Calculated properties

Q: What does a mean-field microkinetic model on rev-vdW-DF2 (worse than guessing on published processes) give for thermal ALD of Ru on Ru(10-15) from Ru(CH2CHCHCH2)(PhEt), then O2, then H2 (doses: 10 Pa for 2 s then 100 Pa for 10 s then 100 Pa for 10 s, with 5 s purges, PhEt: ethylbenzene) (remark: this model missed its lab check; every site acts as a step edge in the model; the precursor already loosens a ligand as it lands; the model has no sink for the precursor's carbon, so any that stays limits growth; no growth of Ru; that may be false, as this functional puts deposition too far uphill; not yet steady; a gap in growth may be false, as a full layer can jam in the model)?
A: The net number of Ru atoms deposited per unit area per cycle at 100 °C is 0.045 atoms/nm².